Computed values

chalcopyrite SnMgAs2, 300 K by r2SCAN+rVV10 -> median mean free path of heat-carrying phonons 280 nm, median group velocity of heat-carrying phonons 2.2 km s⁻¹, median relaxation time of heat-carrying phonons 100 ps
Ge2TeSe (R3m), holes by HSE06+SOC -> thermopower S with 1e+18 carriers/cm³ at 300 K 427 μV/K, thermopower S with 1e+19 carriers/cm³ at 300 K 234 μV/K, thermopower S with 1e+20 carriers/cm³ at 300 K 63 μV/K